{"formula": "chalcopyrite GaAgSe2 (110) surface", "case": "8.6 Å film", "xc": "PBE", "EA [eV]": 4.37}
{"formula": "AlGa2In2P5", "sg": "Cm", "case": "Li_i (q = 0), 30-atom cell, from the pure elements", "xc": "RPBE", "remark": "doubtful: it includes the strain energy of another functional's geometry", "formation enthalpy [eV]": 0.59}